Calculations on the complex formed by C in an interstitial position and N in an interstitial position (Cᵢ–Nᵢ) in Si (charge 0, spin 1/2, about Cs symmetry, nucleus: Si with 4 Si at 2.33 to 2.36 Å, 5.14 Å from the atom with the most spin, mean of 2 alike) with DFT-HSE06 yield a Voronoi atomic spin population ρ of 0.015 electrons, a s contribution to the site's PAW-sphere spin magnetisation of 0.002 electrons and a site-projected net spin of p character (PAW sphere) of 0.005 electrons. Calculations on the complex formed by Ti replacing Hf and a missing O atom (Ti_Hf–v_O) in monoclinic HfO₂ (P2₁/c) (charge -2, spin 1, on the O site with 4 Hf at a mean 2.20 Å, about C1 symmetry, nucleus: Hf with 6 O at 2.03 to 2.26 Å, 3.41 Å from the atom with the most spin) with r²SCAN on HSE06 geometries yield a Voronoi atomic spin population ρ of 0.026 electrons. Calculations on Co on Si's site in 4H-SiC (P63mc) (4H polytype, charge -1, spin 2, on the hexagonal site of Si, about Cs symmetry, nucleus: Si with 4 C at 1.84 to 1.90 Å, 3.08 Å from the atom with the most spin) with PBEsol on HSE06 geometries (remark: the ground state is unsure; not a gapped ground state in this method) yield a Voronoi atomic spin population ρ of 0.024 electrons. Calculations on the complex formed by a missing Si atom and O in an interstitial position (v_Si–Oᵢ) in β-Si₃N₄ (charge -3, spin 1/2, about Cs symmetry, nucleus: Si with 4 N at 1.72 to 1.75 Å, 2.47 Å from the atom with the most spin, mean of 2 alike) with PBEsol on HSE06 geometries yield a Voronoi atomic spin population ρ of 0.017 electrons. Calculations on the complex formed by C replacing Si and Ga replacing Si (C_Si–Ga_Si) in low quartz (SiO₂) (charge 0, spin 1/2, about C1 symmetry, nucleus: Si with 4 O at 1.61 to 1.62 Å, 3.52 Å from the atom with the most spin) with PBEsol on HSE06 geometries yield a Voronoi atomic spin population ρ of 0.000 electrons.